{"formula": "Cr₃Si₄ (110) surface", "sg": "No. 139", "case": "slab thickness = 8.5 Å", "xc": "PBEsol", "density of states within about 0.2 eV of the Fermi level [states/eV per atom]": 0.526}
{"formula": "UPt₃ (0001) surface", "sg": "No. 194", "case": "slab thickness = 5.0 Å", "xc": "r²SCAN", "density of states within about 0.2 eV of the Fermi level [states/eV per atom]": 1.191, "spin polarisation near the Fermi level [%]": 70.15, "largest spin moment on one atom [μB]": 1.971}
{"formula": "TaVCrC₂ (11-20) surface", "sg": "No. 160", "case": "slab thickness = 7.4 Å", "xc": "PBEsol", "density of states within about 0.2 eV of the Fermi level [states/eV per atom]": 0.754, "spin polarisation near the Fermi level [%]": 7.66}
{"formula": "CaNi2Ga2", "sg": "I4/mmm", "case": "(100) surface, 4.1 Å film", "xc": "r²SCAN", "remark": "doubtful", "density of states within about 0.2 eV of the Fermi level [states/eV per atom]": 0.417}
{"formula": "Ti2TaGe", "sg": "P4/mmm", "case": "(110) surface, 7.0 Å film", "xc": "HSE06", "density of states within about 0.2 eV of the Fermi level [states/eV per atom]": 0.634}
{"formula": "GdCu", "sg": "No. 221", "xc": "WC", "density of states within about 0.2 eV of the Fermi level [states/eV per atom]": 0.871, "mean Fermi velocity [10⁵ m/s]": 4.353, "spin polarisation near the Fermi level [%]": 2.73, "largest spin moment on one atom [μB]": 6.978}
{"formula": "Ag7Cu2", "sg": "R-3", "xc": "HSE06", "density of states within about 0.2 eV of the Fermi level [states/eV per atom]": 0.225}
{"formula": "Ti₂Co (101) surface", "sg": "No. 139", "case": "slab thickness = 11.3 Å", "xc": "BLYP", "density of states within about 0.2 eV of the Fermi level [states/eV per atom]": 1.054, "spin polarisation near the Fermi level [%]": 0.20, "largest spin moment on one atom [μB]": 0.055}
{"formula": "RuRh₄ (001) surface", "sg": "No. 87", "case": "slab thickness = 3.8 Å", "xc": "HSE06", "density of states within about 0.2 eV of the Fermi level [states/eV per atom]": 1.046}
{"formula": "CaPtCuGa₂ (100) surface", "sg": "No. 119", "case": "slab thickness = 8.2 Å", "xc": "BEEF-vdW", "density of states within about 0.2 eV of the Fermi level [states/eV per atom]": 0.430}
{"formula": "BaCu₂Si (100) surface", "sg": "No. 59", "case": "slab thickness = 8.3 Å", "xc": "PBEsol", "remark": "doubtful", "density of states within about 0.2 eV of the Fermi level [states/eV per atom]": 0.502}
{"formula": "CaNiAl (010) surface", "sg": "No. 57", "case": "slab thickness = 15.0 Å", "xc": "PBEsol", "density of states within about 0.2 eV of the Fermi level [states/eV per atom]": 0.569}
{"formula": "TaWSi (010) surface", "sg": "No. 46", "case": "slab thickness = 12.0 Å", "xc": "r²SCAN+rVV10", "density of states within about 0.2 eV of the Fermi level [states/eV per atom]": 0.648}
{"formula": "Nb3Ru", "sg": "Immm", "xc": "PBEsol", "density of states within about 0.2 eV of the Fermi level [states/eV per atom]": 0.613, "mean Fermi velocity [10⁵ m/s]": 5.412}
{"formula": "TaMoN₂ (11-20) surface", "sg": "No. 187", "case": "slab thickness = 5.7 Å", "xc": "BEEF-vdW", "density of states within about 0.2 eV of the Fermi level [states/eV per atom]": 0.472}
{"formula": "D019 Ti3Sn", "sg": "P63/mmc", "case": "(10-10) surface, 15.2 Å film", "xc": "PBEsol", "density of states within about 0.2 eV of the Fermi level [states/eV per atom]": 1.294}
{"formula": "Fe₂Pd₆Cu (100) surface", "sg": "No. 69", "case": "slab thickness = 7.8 Å", "xc": "HSE06", "density of states within about 0.2 eV of the Fermi level [states/eV per atom]": 0.334, "spin polarisation near the Fermi level [%]": -17.09, "largest spin moment on one atom [μB]": 3.771}
{"formula": "V₃AsN (110) surface", "sg": "No. 63", "case": "slab thickness = 11.7 Å", "xc": "r²SCAN", "remark": "doubtful: the cells may differ in a second way, such as a distortion that only some of them made, so their differences needn't come from the stated change", "density of states within about 0.2 eV of the Fermi level [states/eV per atom]": 0.658}
{"formula": "CaLa₄Zn₅ (110) surface", "sg": "No. 123", "case": "slab thickness = 5.2 Å", "xc": "HSE06", "density of states within about 0.2 eV of the Fermi level [states/eV per atom]": 0.980}
{"formula": "TaPt₅", "sg": "No. 65", "xc": "PBEsol", "density of states within about 0.2 eV of the Fermi level [states/eV per atom]": 0.730}
{"formula": "YRuSi", "sg": "No. 129", "xc": "PBEsol", "density of states within about 0.2 eV of the Fermi level [states/eV per atom]": 0.674, "shear modulus (Hill average) [GPa]": 62.62, "Young's modulus (Hill average) [GPa]": 158.6, "elastic constant C11 [GPa]": 220.3, "elastic constant C12 [GPa]": 76.93, "elastic constant C13 [GPa]": 72.22}
{"formula": "Pt₂Ga₂Al (0001) surface", "sg": "No. 164", "case": "slab thickness = 10.3 Å", "xc": "PBEsol", "density of states within about 0.2 eV of the Fermi level [states/eV per atom]": 0.229}
{"formula": "Ag₄Al₅ (100) surface", "sg": "No. 2", "case": "slab thickness = 12.1 Å", "xc": "HSE06", "remark": "doubtful", "density of states within about 0.2 eV of the Fermi level [states/eV per atom]": 0.312}
{"formula": "YGe (001) surface", "sg": "No. 141", "case": "slab thickness = 16.0 Å", "xc": "LDA", "density of states within about 0.2 eV of the Fermi level [states/eV per atom]": 0.707}